Computed values

[r²SCAN] CaPt3Ga4 in P4/mmm: ε_2^inter(0.5 eV) = 91, ε_2^inter(0.75 eV) = 60, ε_2^inter(1 eV) = 47, ε_2^inter(1.25 eV) = 24, ε_2^inter(1.5 eV) = 15, ε_2^inter(2 eV) = 8.1
[r²SCAN] Zr6ZnBi in Pm-3: ε_2^inter(3 eV) = 11, ε_2^inter(5 eV) = 9.2
[r²SCAN] EuAg in Pnma: ε_2^inter(3 eV) = 6.1, ε_2^inter(5 eV) = 3.0
[r²SCAN] LaPtSi3 in I4mm: ε_2^inter(3 eV) = 20, ε_2^inter(5 eV) = 8.6
[r²SCAN] RhZnSn in P4/nmm: ε_2^inter(0.5 eV) = 25, ε_2^inter(0.75 eV) = 32, ε_2^inter(1 eV) = 42, ε_2^inter(1.25 eV) = 24, ε_2^inter(1.5 eV) = 11, ε_2^inter(2 eV) = 6.5
[r²SCAN] Mg4RhZn3 in P4/mmm: ε_2^inter(0.5 eV) = 82, ε_2^inter(0.75 eV) = 67, ε_2^inter(1 eV) = 53, ε_2^inter(1.25 eV) = 46, ε_2^inter(1.5 eV) = 34, ε_2^inter(2 eV) = 13
[r²SCAN] Ba2InAl in Imm2: ε_2^inter(0.5 eV) = 21, ε_2^inter(0.75 eV) = 17, ε_2^inter(1 eV) = 15, ε_2^inter(1.25 eV) = 14, ε_2^inter(1.5 eV) = 15, ε_2^inter(2 eV) = 15
[r²SCAN] La2CoGa in Cmcm: ε_2^inter(3 eV) = 13, ε_2^inter(5 eV) = 7.4
[r²SCAN] SrMgZn11 in C2/m: ε_2^inter(0.5 eV) = 108, ε_2^inter(0.75 eV) = 78, ε_2^inter(1 eV) = 62, ε_2^inter(1.25 eV) = 47, ε_2^inter(1.5 eV) = 47, ε_2^inter(2 eV) = 29
[r2SCAN+U+rVV10] Fr2VI6 in R-3m: ε_2^inter(0.5 eV) = 3.0, ε_2^inter(0.75 eV) = 0.95, ε_2^inter(1 eV) = 0.35, ε_2^inter(1.25 eV) = 0.97, ε_2^inter(1.5 eV) = 0.99, ε_2^inter(2 eV) = 0.59
[r²SCAN] MnFeZn2 in Cmmm: ε_2^inter(3 eV) = 11, ε_2^inter(5 eV) = 7.6
[r²SCAN] Cu5SnGe in P4/mmm: ε_2^inter(3 eV) = 11, ε_2^inter(5 eV) = 6.7
[r²SCAN] Zr5Al in P4/mmm: ε_2^inter(0.5 eV) = 83, ε_2^inter(0.75 eV) = 55, ε_2^inter(1 eV) = 42, ε_2^inter(1.25 eV) = 33, ε_2^inter(1.5 eV) = 26, ε_2^inter(2 eV) = 19
[r²SCAN] La4NiGa3 in Pmm2: ε_2^inter(3 eV) = 10, ε_2^inter(5 eV) = 6.6
[r²SCAN] MgGa2Al in Pnma: ε_2^inter(3 eV) = 14, ε_2^inter(5 eV) = 2.6
[r²SCAN] Mg2Ga5 in I4/mmm: ε_2^inter(3 eV) = 22, ε_2^inter(5 eV) = 3.7
[r2SCAN+rVV10] Sr2Rh3PtBi4 in P-4m2: ε_2^inter(0.5 eV) = 49, ε_2^inter(0.75 eV) = 46, ε_2^inter(1 eV) = 30, ε_2^inter(1.25 eV) = 25, ε_2^inter(1.5 eV) = 13, ε_2^inter(2 eV) = 10
[r²SCAN] ordered Y5Ge1.5Si1.5 in P-62m: ε_2^inter(3 eV) = 12, ε_2^inter(5 eV) = 9.0
[r²SCAN] ZrPo in P6_3/mmc: ε_2^inter(0.5 eV) = 53, ε_2^inter(0.75 eV) = 45, ε_2^inter(1 eV) = 37, ε_2^inter(1.25 eV) = 30, ε_2^inter(1.5 eV) = 23, ε_2^inter(2 eV) = 20
[r²SCAN] VCr3 in Fm-3m: ε_2^inter(3 eV) = 29, ε_2^inter(5 eV) = 9.9
[r²SCAN] Y5PtGa2 in I4/mcm: ε_2^inter(0.5 eV) = 64, ε_2^inter(0.75 eV) = 44, ε_2^inter(1 eV) = 33, ε_2^inter(1.25 eV) = 28, ε_2^inter(1.5 eV) = 26, ε_2^inter(2 eV) = 14
[r²SCAN] CaAg2In in Fm-3m: ε_2^inter(0.5 eV) = 37, ε_2^inter(0.75 eV) = 25, ε_2^inter(1 eV) = 22, ε_2^inter(1.25 eV) = 22, ε_2^inter(1.5 eV) = 24, ε_2^inter(2 eV) = 11
[r²SCAN] ZrPdAl in P-62m: ε_2^inter(0.5 eV) = 25, ε_2^inter(0.75 eV) = 36, ε_2^inter(1 eV) = 33, ε_2^inter(1.25 eV) = 30, ε_2^inter(1.5 eV) = 31, ε_2^inter(2 eV) = 28
[r²SCAN] Ti5NbSb2 in P-4m2: ε_2^inter(0.5 eV) = 74, ε_2^inter(0.75 eV) = 57, ε_2^inter(1 eV) = 41, ε_2^inter(1.25 eV) = 32, ε_2^inter(1.5 eV) = 29, ε_2^inter(2 eV) = 25